First-principles data

amorphous HfO2 surface at a coverage of 6.7 OH per nm², F atom (in CHF2; bonded to C) of reacted CF2 (turned into CHF2 (with H from the slab, on Hf and O)), adsorption density 0.84 nm⁻²
functional: PBEsol ΔSCF on r²SCAN+rVV10 geometries
remark: not checked against measurements; one small patch, and a learned potential made the glass; other products may be lower
core-level F 1s binding-energy shift (relative to F bonded to C in gaseous CF2): -4.12 eV